First-principles data

| Compound | Symmetry | Case | Functional | Remark | Average electron effective mass [m_0] |
|---|---|---|---|---|---|
| brownmillerite In2Ba2O5 | - | biaxially strained by +1% in the (001) plane | HLE17 | - | 0.30 |
| ScCs2I5 | P4/mmm, no. 123 | - | DFT (PBEsol) | doubtful | 2.28 |